compound, symmetry, theory, colour CIELAB (L*), colour CIELAB (a*), colour CIELAB (b*), colour CIELAB (C*)
AgAl4Sr, #63, r²SCAN, 86, 1, 0.00, 1
GaLa2Ni4P3, #115, r²SCAN, 71, -5, 2, 5
NbPd2Ti, #123, r²SCAN, 80, 5, 8, 9
Ti8C4N3, C2/m, r²SCAN, 72, 4, 7, 8
Bi2Pt, #157, r2SCAN+rVV10, 83, -1, 1, 1
EuGe3Pt, #107, r²SCAN, 77, 3, 1, 3
AuCa2Cu3Ga4, #115, r²SCAN, 89, -1, 5, 5
IrNiRhSc, #47, r²SCAN, 81, -2, 0.00, 2
Sb3TeY4, #221, r2SCAN+rVV10, 66, -2, -2, 2
Ga3IrRu2, #123, r²SCAN, 68, -2, -5, 5
BSe3Te4Y8, #166, r2SCAN+rVV10, 58, 10, 5, 11
Ag5LaMg7, #44, r²SCAN, 88, -2, 9, 9
GaNi2Sc2, #71, r²SCAN, 76, 0.00, 0.00, 0.00
inverse Heusler AlCoFe2, -, r²SCAN, 80, -3, 4, 5
Ti6In2C, Fm-3m, r²SCAN, 77, 3, 1, 3
GdH6NaRh, #216, r²SCAN, 40, 22, 8, 23